DFT results

[PBEsol] orthorhombic Sc₃HfCo₄ in Pmmm, (001) in-plane biaxial strain of +0.75%: volume per atom = 15 A^3/atom